Calculated properties

formula; symmetry; system; theory; result
yttrium nickel zinc nitride (Y3Ni3Zn2N2); R-3m; -; r²SCAN; density of states within about 0.4 eV of the Fermi level 0.415 states/eV per atom
radium chromium sulfide (RaCrS2); P4/nmm; moments aligned ferromagnetically; r²SCAN; "density of states within about 0.4 eV of the Fermi level 0.189 states/eV per atom; spin polarisation near the Fermi level 99.63 %; largest spin moment on one atom 3.522 μB"